First-principles data

formula; symmetry; functional; reflectivity for light of wavelength 450 nm [%]; reflectivity for light of wavelength 550 nm [%]; reflectivity for light of wavelength 633 nm [%]; reflectivity for light of wavelength 650 nm [%]
Pd5Sc6Sn; Cmmm; r²SCAN; 27; 35; 49; 52
V2W5; C2/m; r²SCAN; 54; 55; 58; 58
MgPdAl3; Pnma; r²SCAN; 68; 68; 70; 70
Pt5SiAs; P4/mmm; r²SCAN; 62; 67; 62; 63
Ca2InPt; P4/mmm; r²SCAN; 45; 66; 75; 76
CaBi2Cu2O4Se2; I4/mmm; r2SCAN+rVV10; 17; 16; 11; 10
AsSZr; Immm; r²SCAN; 42; 46; 47; 46
GeP2Zr6; P-62m; r²SCAN; 39; 64; 64; 64
Ba2RhRuSi2; P-4m2; r2SCAN+rVV10; 42; 30; 34; 38
TiPtAl; P-62c; r²SCAN; 58; 54; 60; 60
La3Pd7B2; R-3m; r²SCAN; 48; 50; 54; 54
CoHf3Ru2; P4/mmm; r²SCAN; 47; 48; 48; 49